First-principles data

Q: What does PET-OMAD-S (machine-learned potential) give for rhombohedral CdHgS2 [R3m]?
A: The average volume per atom is 25 Å3/atom.

Task: estimate the PET-OMAD-S (machine-learned potential) result for rhombohedral Cs2ClBr(10-10) [R-3m] (film thickness 7.4 Å).
Answer: γ_surf 0.2 J/m^2

Task: estimate the r2SCAN meta-GGA result for Sb replacing Ru in pyrite-type ruthenium diselenide (1/8 substitution).
Answer: unit-cell parameter a 6.082 angstrom, average distance from the impurity site to the 6 nearest atoms 2.763 angstrom and change in average atomic volume 5.687 %

Q: What does PET-MAD-S 1.6+D3(BJ) (machine-learned potential) give for a sheet of Hf3ZrS4Se4 [Pm] (1 layer)?
A: The cleavage energy is 0.3 J/m^2.